First-principles data

1. HfZrSiGeTe8, sheet, +2% uniaxial strain along a shortest lattice vector, other dimensions held: HSE06@PBE electron affinity 3.76 eV
2. SeSn, ultrathin sheet: LDA electron affinity 3.63 eV
3. PSi, ultrathin sheet: PBEsol electron affinity 4.01 eV
4. SnGeSe2, sheet: HSE06 (remark: doubtful) electron affinity 3.50 eV
5. O4PbSn3, ultrathin sheet: PBEsol (remark: doubtful) electron affinity 2.72 eV
6. PbO, sheet, +0.5% biaxial strain in its plane: LDA electron affinity 2.35 eV
7. CrFO, ultrathin sheet: PBEsol electron affinity 5.16 eV
8. TiS2, sheet, on the lattice of SnS2: PBE electron affinity 5.77 eV
9. GaSe, sheet: HSE06 electron affinity 3.20 eV
10. Sb2Se2Te, ultrathin sheet, +3% in-plane biaxial strain: HSE06@PBE (remark: doubtful) electron affinity 4.62 eV
11. BiSbSnTe4, ultrathin sheet: PBE electron affinity 4.40 eV
12. MoS4W, ultrathin sheet: r2SCAN electron affinity 4.24 eV